First-principles data

[HSE06+BSE] monoclinic ZnN6 in C2, monoclinic: binding energy of the lowest direct exciton = 2.384 eV, energy of the lowest bright exciton = 4.292 eV, refractive index at 589 nm with excitons = 1.848
[r2SCAN meta-GGA] rhombohedral SrLi2Rb2P2 in R-3m, rhombohedral: volume = 33.9 Å³ per atom
[SCAN] monoclinic InCdCuS3 in Cm, monoclinic (remark: doubtful: it includes the strain energy of another functional's geometry): formation energy = -0.66 eV per atom
[PET-OMat-S (machine-learned potential)] trigonal ZnCu3Sc2 in P-3m1, trigonal: shear modulus (Hill average) = 23.95 GPa, Young's modulus (Hill average) = 66.18 GPa, elastic constant C11 = 129.8 GPa, elastic constant C12 = 85.28 GPa, elastic constant C13 = 65.26 GPa, elastic constant C33 = 146.9 GPa